DFT results

We ran DFT (PBEsol) on Nb2O2I3Br (P1) (remark: doubtful: it includes the strain energy of another functional's geometry) and found that its mixing energy relative to NbOBr2 and NbOI2 in the C2 structure is -2.625 meV per atom.